Calculated properties

At the revPBE level, the (11-20) surface of Ge3Si (P3m1) (10.0 Å film, hydrogen-capped) shows an electron affinity of 3.17 eV.